{"compound": "Pt5AgZn4", "space_group": "P4/mmm", "method": "DFT (r2SCAN)", "unscreened Drude plasma frequency ħω_p [eV]": 7.11, "plasmonic figure of merit −ε′/ε″ at 633 nm": 0.40, "solar absorptivity of the opaque material [%]": 33, "light transmittance τ_v of a 10 nm layer [%]": 28, "spectral width of the hyperbolic regime [eV]": 0.00, "mean imaginary dielectric constant ε₂ due to interband transitions at wavelengths of 800 to 2500 nm": 19}
{"compound": "Ga3 Sc5", "space_group": "P63/mcm, hexagonal", "method": "DFT (r2SCAN)", "Re(ε) at 633 nm": -5.9, "imaginary relative permittivity (2nk) at 633 nm": 16}